Computed values

[HSEsol] WZnAl2 (I-4m2): calculated band gap = 0.0 eV
[HISS] Mg4Sc3Ag (No. 123), (110) surface plane, t_film = 9.8 Å: calculated band gap = 0.0 eV
[HSE06] CdHg3S4 (Amm2): calculated band gap = 0.6 eV
[GGA-PBEsol] V4In2CN (No. 164), (10-10) surface plane, t_film = 7.8 Å: calculated band gap = 0.0 eV
[HSE06] ZrGa2Al3 (C2/c): calculated band gap = 0.0 eV
[r²SCAN] Sr2SbBr (No. 166), (11-20) surface plane, t_film = 4.7 Å: calculated band gap = 1.5 eV
[HSE06] FePd8 (No. 139): calculated band gap = 0.0 eV
[HSE06] TiPt5Au3 (No. 44): calculated band gap = 0.0 eV
[HSE06] CaIrO3-type NaCoF3, (110) surface plane, t_film = 11.4 Å: calculated band gap = 4.5 eV
[GGA-PBEsol] Sr2RuH6 (No. 225), (110) surface plane, t_film = 5.3 Å: calculated band gap = 2.2 eV
[HSE06] Al2BP3 (No. 44): calculated band gap = 1.5 eV
[HSE12s] Hf6GaBi2 (No. 189): calculated band gap = 0.0 eV
[MS-PBEl] W4Te7S (Pm): calculated band gap = 0.0 eV
[HSE06] CaPtZn3, (110) film, about 10 Å thick ({112} on the underlying tetragonal axes), with La for the outermost Ca: calculated band gap = 0.0 eV
[GGA-PBEsol] Rb6Li2Ag4Bi3Sb (No. 8): calculated band gap = 0.7 eV
[r²SCAN+D3(BJ)-ATM] SnHgS2 (No. 164), (10-10) surface plane, t_film = 12.6 Å: calculated band gap = 0.3 eV
[r²SCAN+rVV10] MgSc3Ni2 (P4/mmm): calculated band gap = 0.0 eV
[r²SCAN] ordered Hf0.5Ti0.5N (No. 141): calculated band gap = 0.0 eV
[r²SCAN] V2Au3 (No. 129), (110) surface plane, t_film = 7.0 Å (remark: not the ground state; doubtful): calculated band gap = 0.0 eV
[HSE06] Na2Cu2ZrS4 (C2/m), (010) surface, 5.5 Å film: calculated band gap = 1.5 eV
[HISS] CoCu2Al4 (No. 8), (010) surface plane, t_film = 6.9 Å: calculated band gap = 0.0 eV
[B3LYP] ordered SrTe1.5Se1.5 (No. 8): calculated band gap = 2.1 eV
[HISS] Ca5Au4Ge (P4/mmm), (110) surface, 7.5 Å film: calculated band gap = 0.0 eV
[LDA] ordered Zr0.5Ti0.5Se2, 2D sheet: calculated band gap = 0.0 eV